DFT results

Within r2SCAN+rVV10, P4/nmm BiOCl(001) on Cmcm Sr2Ta2O7(010) is found to have a work of separation per unit area of 0.435 J/m2, a shortest nearest-neighbour distance across the interface of 2.95 angstrom and an interface dipole (ID) of 0.151 eV. Within r2SCAN+rVV10, a 4H SiC (0001)B/Ba3Nb2O8 (0001) (R-3m) stack, lattice match 2 is found to have a work of separation per unit area of 1.97 J/m2 and a shortest nearest-neighbour distance across the interface of 1.64 angstrom. P63/mmc WSe2(0001) on R-3m AgScO2(0001) was studied in r2SCAN+rVV10, where its work of separation per unit area equals 0.922 J/m2, its shortest nearest-neighbour distance across the interface equals 2.47 angstrom and its interface dipole (ID) equals 0.0858 eV. a SrSiO3 (11-1) (C2/c)/CdAs2 (110) (I4122) stack was studied in r2SCAN+rVV10, where its work of separation per unit area equals 0.557 J/m2, its shortest nearest-neighbour distance across the interface equals 2.22 angstrom and its interface dipole (ID) equals -0.652 eV. C2/m As2Te3(001) on R-3m Ba2PCl(0001) was studied in r2SCAN+rVV10, where its work of separation per unit area equals 0.217 J/m2, its shortest nearest-neighbour distance across the interface equals 3.02 angstrom and its interface dipole (ID) equals 0.374 eV. Within r2SCAN+rVV10, a SrMoO4 (112) (I41/a)/CdAs2 (100) (I4122) stack is found to have a work of separation per unit area of 0.599 J/m2, a shortest nearest-neighbour distance across the interface of 2.20 angstrom and an interface dipole (ID) of -0.255 eV. Within r2SCAN+rVV10, R-3m Bi2Te3(0001) on Pm-3m CsBr(110) is found to have a work of separation per unit area of 0.221 J/m2, a shortest nearest-neighbour distance across the interface of 3.69 angstrom and an interface dipole (ID) of 0.276 eV. Fm-3m Al(110) on Fm-3m Rb2Se(110), fit 3 was studied in r2SCAN+rVV10 (remark: this method failed a lab check: work of separation), where its work of separation per unit area equals 0.748 J/m2. Within r2SCAN+rVV10, a ScSi (001) (Cmcm)/NiSi (111) (Pnma) stack is found to have a work of separation per unit area of 2.70 J/m2, a shortest nearest-neighbour distance across the interface of 2.15 angstrom and a contact potential difference of -1.13 eV. a LaAlO3 (0001) (R-3c)/AgScO2 (0001) (R-3m) stack was studied in r2SCAN+rVV10, where its work of separation per unit area equals 1.62 J/m2, its shortest nearest-neighbour distance across the interface equals 2.07 angstrom and its interface dipole (ID) equals 1.60 eV. Within r2SCAN+rVV10, a SiGe (110) (F-43m)/CdSe (110) (F-43m) stack is found to have a work of separation per unit area of 1.03 J/m2 and a shortest nearest-neighbour distance across the interface of 2.32 angstrom. Within r2SCAN+rVV10, a Pd (100) (Fm-3m)/Bi2O2Se (112) (I4/mmm) stack, lattice match 2 (remark: this method failed a lab check: work of separation) is found to have a work of separation per unit area of 1.84 J/m2. Within r2SCAN+rVV10, an Ag (111) (Fm-3m)/BiO2 (100) (C2/c) stack (remark: this method failed a lab check: work of separation) is found to have a work of separation per unit area of 0.461 J/m2. a CdSe (10-10) (P63mc)/NaBr (100) (Fm-3m) stack was studied in r2SCAN+rVV10, where its work of separation per unit area equals 0.242 J/m2, its shortest nearest-neighbour distance across the interface equals 2.91 angstrom and its interface dipole (ID) equals 0.770 eV. Within r2SCAN+rVV10, a Pt (100) (Fm-3m)/CoSi2 (110) (Fm-3m) stack, lattice match 3 is found to have a work of separation per unit area of 4.91 J/m2, a shortest nearest-neighbour distance across the interface of 2.26 angstrom and a contact potential difference of 0.828 eV. Within r2SCAN+rVV10, an YSb (100) (Fm-3m)/ZnAl2Te4 (100) (I-4) stack (remark: this method failed a lab check: work of separation) is found to have a work of separation per unit area of 0.279 J/m2. Within r2SCAN+rVV10, a BaNb4O6 (001) (P4/mmm)/CdS (100) (F-43m) stack (remark: this method failed a lab check: work of separation) is found to have a work of separation per unit area of 1.04 J/m2. a Re (0001) (P63/mmc)/RuSi (100) (P213) stack was studied in r2SCAN+rVV10 (remark: this method failed a lab check: work of separation), where its work of separation per unit area equals 4.74 J/m2. Within r2SCAN+rVV10, a Co2FeGa (111) (Fm-3m)/Cd (0001) (P63/mmc) stack is found to have a work of separation per unit area of 2.55 J/m2, a shortest nearest-neighbour distance across the interface of 2.61 angstrom and a contact potential difference of 0.330 eV. Within r2SCAN+rVV10, a HgCdTe2 (100) (P-4m2) [zincblende (110)]/CuGaSe2 (110) (I-42d) stack is found to have a work of separation per unit area of 0.299 J/m2, a shortest nearest-neighbour distance across the interface of 2.71 angstrom and an interface dipole (ID) of -0.519 eV. Within r2SCAN+rVV10, a LuIr2 (111) (Fd-3m)/MgAg (111) (Pm-3m) stack, lattice match 2 is found to have a work of separation per unit area of 2.85 J/m2, a shortest nearest-neighbour distance across the interface of 2.61 angstrom and a contact potential difference of 2.10 eV. a TiSi2 (010) (Fddd)/ScAlO3 (110) (Pnma) stack was studied in r2SCAN+rVV10 (remark: this method failed a lab check: work of separation), where its work of separation per unit area equals 1.94 J/m2. the Fe (110)/TaN-terminated ε-TaN-type TaN (0001) interface was studied in r2SCAN+rVV10, where its interface separation energy equals 3.25 J/m2, its W_adh (upper limit 2 × metal surface energy) equals 3.25 J/m2, its contact angle θ equals 81.7 deg and its interface distance d_int equals 1.82 angstrom. a Li (100) (Im-3m)/CsPbF3 (100) (Pm-3m) stack was studied in r2SCAN+rVV10 (remark: this method failed a lab check: work of separation), where its work of separation per unit area equals 0.730 J/m2.